{"formula": "the CsCl-type RuAl(110) / C54 TiSi2(001) junction", "case": "listed from the bottom up, matched at 8:5 surface cells, strained by up to 1.1%, each crystal's close-packed rows turned from the last one's by 24°, with a the shortest axis and c the longest", "xc": "r2SCAN + Landauer transport", "remark": "this method missed its lab check on sharp joins of pure metals; an idealized interface; it has moments that may be an artifact", "resistance-area product [fΩ m²]": 2.00, "mean probability of reflection for electrons arriving from the underlying RuAl [%]": 77.7, "mean R for electrons entering the interface from the upper TiSi2 [%]": 42.7, "conductance per area from the Landauer formula [×10¹⁵ S/m²]": 0.3013}
{"formula": "distorted, bare (100) slab of cubic TaN", "case": "surface Ta atom (bonded to 5 N and H, and to C of the adsorbate; 0.7 Å below the adsorbate-free surface's top heavy atom; one of 2 alike) beside intact adsorbed AlMe3, at a coverage of 0.65/nm²", "xc": "r2SCAN+rVV10", "remark": "the thin slab distorts; the surface is metastable, as it has a lower form", "smallest bonded Ta–N distance [Å]": 2.17, "maximum Ta–N bond length [Å]": 2.35, "bond length d(Ta-H) [Å]": 2.28, "surface–adsorbate Ta–C bond length [Å]": 2.53}
{"formula": "H2Se adsorbed on the hydroxylated α-Al2O3 (0001) surface (15.3 bridging OH nm⁻²)", "case": "undissociated, 0.73 molecules/nm²", "xc": "r2SCAN+rVV10", "surface deformation energy [eV]": 0.04, "adsorbate deformation energy [eV]": 0.03, "interaction energy between the deformed adsorbate and the deformed surface [eV]": -0.51, "change in nonlocal dispersion energy on adsorption [eV]": -0.15, "adsorption-induced change in zero-point energy [eV]": 0.05, "ω_max of the adsorbate (harmonic) [cm⁻¹]": 2416}
{"formula": "m-hafnium oxide", "case": "C_O, 3-fold Hf-coordinated O site, mean distance 2.08 Å, total magnetic moment 1 μB for q = +5 and 0 μB for q = +4", "xc": "HSE06", "remark": "it has rearranged away from the named sites; one charge is never the lowest (negative U)", "configuration coordinate displacement ΔQ for the +5/+4 transition [amu^½ Å]": 12.10, "largest shift in atomic position between the relaxed +5 and +4 charge states [Å]": 2.40}